Computed values

At the B2GP-PLYP-D3(BJ)//ωB97X-D3(BJ) level, cleavage of the SF₃–Br bond in gas-phase SF₃Br (remark: not checked against measurements) shows a 0 K bond dissociation energy of 1.69 eV.
According to B2GP-PLYP-D3(BJ)//ωB97X-D3(BJ), cleavage of the SnHCl–H bond in gas-phase SnH₂Cl (remark: not checked against measurements) has a 0 K bond dissociation energy of 1.47 eV.